DFT results

Formula & Space group & Method & Plasma frequency [eV] & Rms Fermi velocity [×10⁵ m/s] & Resistivity times mean free path [×10⁻¹⁶ Ω m²] & Lowest plasma frequency [eV] & Highest plasma frequency [eV] & Resistivity times mean free path along best axis [×10⁻¹⁶ Ω m²] \\
\hline
NbRh2Ir & P4/mmm & r2SCAN meta-GGA & 5.73 & 6.58 & 10.4 & 5.65 & 5.89 & 9.92 \\
Ca3Ge2Si2 & Immm & r2SCAN meta-GGA & 3.57 & 4.86 & 19.7 & 2.91 & 4.55 & 13.0 \\